r2SCAN meta-GGA gives the (011) surface of LaY7O12 [C2/c] (ending in 3 O over 6 O, from the bulk band edges) an electron affinity (EA) of 1.4 eV. HSE06 hybrid DFT predicts that the (201) surface plane of nickel oxide (Ni3O4) [Cmmm, no. 65] (O termination above Ni3O2, from the bulk band edges) has an IP of 6.8 eV. HSE06 hybrid DFT gives the (110) surface plane of lanthanum diphosphide (LaP2) [Cc, no. 9] (a half layer of P termination above 2 P, from the bulk band edges) an IP of 5.0 eV. r²SCAN with HSE06 band edges gives P on C's site in Al5C3N [P63mc] (site 2a at 0 0 0.35, in the growth that favours it most) a defect formation energy of the +1 charge state for E_F at the valence band edge of 0.86 eV, a defect formation energy of the 0 charge state for E_F at the valence band edge of 2.48 eV and a defect formation energy of the -1 charge state for E_F at the valence band edge of 4.57 eV.